Calculated properties

Ca₃Ni₇B₂ (space group R3̄m) | linear response in r²SCAN | λep (r2SCAN): 0.12
Ta2AlC MAX phase (space group P63/mmc) | linear response in r²SCAN | λep (r2SCAN): 0.31
Pr₃Re₂N₆ (space group I4/mmm) | linear response in r²SCAN | λep (r2SCAN): 1.59
Ti3Si2 (space group P4/mbm) | linear response in r²SCAN | λep (r2SCAN): 0.32
A15 Mo₃Ge (space group Pm3̄n) | linear response in r²SCAN | λep (r2SCAN): 0.47; vs measured: electron–phonon coupling constant = 0.46 (A15, by McMillan's formula, disordered sample, residual resistivity about 45 uohm cm, mu*=0.1)
MAX-phase Ti₂GaN | linear response in r²SCAN | λep (r2SCAN): 0.30
Ti₂TaSn (space group Cmcm) | linear response in r²SCAN | λep (r2SCAN): 0.49
Zr₂MoIn (space group P4/mmm) | linear response in r²SCAN | λep (r2SCAN): 0.53
HfHg (space group P4/nmm) | linear response in r²SCAN | λep (r2SCAN): 0.91